Calculated properties

| Compound | Symmetry | Functional | Result |
|---|---|---|---|
| Co8HfY3 | R3m | r2SCAN meta-GGA | Drude plasma energy ħΩ_p 2.72 eV; square root of the mean-square Fermi velocity 2.40 ×10⁵ m/s; ρ·λ 18.8 ×10⁻¹⁶ Ω m²; lowest Drude plasma frequency 2.59 eV; maximum plasma energy ħω_p 2.78 eV; best-axis ρλ 17.9 ×10⁻¹⁶ Ω m² |
| CdPdO3 | R-3 | r2SCAN meta-GGA | cell volume per atom 12 Å³/atom |